dimerized Si(100)-(2×1) with one terminal Si-F bond per dimer atom, etch step (*Si)2(*SiF)SiF → the surface without it + SiF2(g) (SiF2 leaving, with its neighbour's F; doped with P; P in place of a subsurface Si, two bonds from the site), cell area 1.18 nm²; RPBE//r²SCAN+rVV10 (remark: r2SCAN+rVV10 missed its lab check on desorption; for the first to leave a perfect terrace; for very heavy doping, and the dopant's effect is uncertain by about 0.1 eV); desorption energy of the gaseous product: -0.15 eV
dimerized Ge(100)-(2×1) with one terminal Ge-H bond per dimer atom, etch step (*Ge)2(*GeH)Ge• + Cl2(g) → (*Ge)2(*GeH)GeCl + Cl(g) (the dangling bond taking Cl from Cl2), cell area 1.28 nm²; RPBE//r²SCAN+rVV10 (remark: not checked against measurements; other bonds change too); desorption energy of the gaseous product: 1.37 eV
W(110) with 0.9×10¹⁴ cm⁻² F adsorbed on the terrace, etch step *WO + *F → WOF(g) (the W is an adatom, and takes F from the terrace), 1.13 nm² supercell; rev-vdW-DF2//r²SCAN+rVV10 (remark: not checked against measurements; the open-shell product is less sure); desorption energy of the gaseous product (from its lowest adsorbed form found): 6.35 eV
NH$_2$/NH-terminated β-Si$_3$N$_4$(0001) (6.0 NH$_2$ nm⁻², 6.0 NH nm⁻²), reaction N-H* + V(NMe2)4 → N-V(NMe2)3* + HNMe2 (first ligand exchange), 1.50 nm² supercell; r²SCAN+rVV10 (remark: not checked against measurements; includes a rearrangement after desorption); desorption energy of the gaseous product: -0.66 eV